{"compound": "the reaction POF3* → PF3* + O* on Ir(111) precovered with 2.9 PF3 per nm²", "system": "1.03 nm² cell", "method": "harmonic transition-state theory on r2SCAN+rVV10//rev-vdW-DF2", "remark": "the same calculation in rev-vdW-DF2 missed its lab check on clean surfaces' barriers; any barrier to entering the layer is left out", "log10 of the reaction probability per collision from the gas (300 °C, if the layer doesn't block it)": 0.0}
{"compound": "elementary step HCOOH* → CHOH* + O* on O-covered Mo(110) with 6.2 preadsorbed O atoms per nm²", "system": "slab cell with a surface area of 1.12 nm²", "method": "harmonic transition-state theory on RPBE//rev-vdW-DF2", "remark": "the barrier may be too high, as the path starts above the reactants' lowest state; any barrier to entering the layer is left out", "log10 of the reaction probability per collision from the gas (300 °C, if the layer doesn't block it)": -6.5}
{"compound": "conversion of surface-bound Si2H6 to surface-bound SiH3SiH2 and one H adatom on Ru(0001) with acac preadsorbed at an areal density of 1.9 nm⁻²", "system": "1.59 nm² cell, acac: acetylacetonate", "method": "harmonic transition-state theory on rev-vdW-DF2", "remark": "this method missed its lab check on clean surfaces' barriers", "log10 of the reaction probability per collision from the gas (300 °C, if the layer doesn't block it)": 0.0}
{"compound": "reaction Rh(acac)(CO)2* → Rh(CO)2* + acac* on Rh(111) precovered with 5.1 O per nm²", "system": "1.57 nm² cell, acac: acetylacetonate", "method": "harmonic transition-state theory on RPBE//rev-vdW-DF2", "remark": "the barrier may be too high, as the path starts above the reactants' lowest state; may be too fast, as any rise to the separated fragments isn't counted", "log10 of the reaction probability per collision from the gas (300 °C, if the layer doesn't block it)": -17.7}